First-principles data

When the SiH3SiH2–TiSi2(131) adsorption system (Strukturbericht C54 substrate, Si/Ti termination, Miller indices in the a < b < c setting) is calculated with rev-vdW-DF2 (remark: an adsorbate has partly split), the minimum Si-Si bond length between adsorbate and surface is 2.51 Å, the d(Si_ads–Ti_surf), shortest is 2.51 Å, the d(H_ads–Ti_surf), shortest is 1.88 Å, the maximum Si–H bond distance in the adsorbate is 1.68 Å and the intra-adsorbate Si–Si bond length is 2.82 Å.